Simulation summary

Calculations on a surface Cu atom (bonded to 9 Cu, and to Mo of the adsorbate; level with the adsorbate-free surface's top heavy atom; one of 2 alike) beside the adsorbed product of the step Mo(CO)6 → Mo(CO)5* + CO* on uncovered (111) face of copper (at a coverage of 1.14/nm²) with r2SCAN ΔSCF on r2SCAN+rVV10 geometries (remark: its lab check passed, but had no case like this; the product may have lower forms) yield a core-level Cu 2p3/2 binding energy (from the Fermi level, calibrated to one measured line) of 932.73 eV, a core-level Cu 2p3/2 binding-energy shift (relative to the substrate's own line) of -0.07 eV, an initial-state part of the Cu 2p3/2 shift (relative to the substrate's own line) of -0.10 eV and a final-state (screening) part of the Cu 2p3/2 shift (relative to the substrate's own line) of 0.03 eV.